Task: estimate the PBEsol on rescaled r2SCAN geometries result for the bound O–vacancy pair, with the vacancy on the Si site, in Ni2Si (No. 62) (O with 1 Si and 4 Ni neighbors, including Si vacancy formation, chemical potentials from gaseous O2 for O and the pure element for Si) (remark: not checked against measurements).
Answer: solution energy (without zero-point energy) 1.74 eV and solution energy (with zero-point energy from r2SCAN) 1.78 eV

Q: What does RPBE on r2SCAN+rVV10 geometries give for one Ir atom on free-standing pristine monolayer 1H-WSe2, at 4% biaxial tension (remark: the same calculation in r2SCAN+rVV10 missed its lab check)?
A: The binding energy (at its deepest site, against the free atom, positive if bound) is 3.31 eV and the energy relative to the free atom (at the transition state for passing through) is -2.10 eV.